Computed values

When CuPd(HCO3)(NO3)3 (P-1) is calculated with r2SCAN+U+rVV10, the highest magnetic moment on any atom is 0.72 Bohr magnetons, the magnetization is 0.00 T and the energy change from FM to the most stable non-FM ordering is -2 meV per magnetic atom.
When spinel GaV2O4 is calculated with GGA-PBEsol, the highest magnetic moment on any atom is 1.56 Bohr magnetons, the magnetization is 0.00 T, the magnitude of the spin polarisation of the Fermi-level density of states is 0.00 % and the energy change from FM to the most stable non-FM ordering is -221 meV per magnetic atom.